crystal & system & functional & remark & log10(k$_{1}$/s⁻¹), forward step, T = 200 °C & log10(k$_{1}$/s⁻¹), forward step, T = 300 °C & log10(k$_{1}$/s⁻¹), forward step, T = 400 °C \\
\hline
Ru(CO)$_{5}$(ads) → Ru(CO)$_{4}$(ads) + CO(ads) on O-covered Ru(0001), initial O coverage 5.0 atoms nm⁻² & simulation cell of 1.59 nm² in the surface plane & harmonic transition-state theory on optB88-vdW//rev-vdW-DF2 & the same calculation in rev-vdW-DF2 missed its lab check on clean surfaces' barriers; a ligand is bound by another atom than usual; an adsorbed state may be short-lived; may be too fast, as any rise to the separated fragments isn't counted & 12.7 & 12.6 & 12.6 \\
reaction Ir(MeCp)(chd)* → Ir(chd)* + (MeCp)* on Ir(211) precovered with 7.7 NH per nm² & 1.82 nm² cell, chd: 1,3-cyclohexadiene & harmonic transition-state theory on optB88-vdW//rev-vdW-DF2 & the same calculation in rev-vdW-DF2 missed its lab check on clean surfaces' barriers; an adsorbate's ring lies on the surface, and has nearly left its metal; the barrier may be far too high, as the path may not begin at the reactant's lowest pose; may be too fast, as any rise to the separated fragments isn't counted & 4.6 & 6.0 & 7.0 \\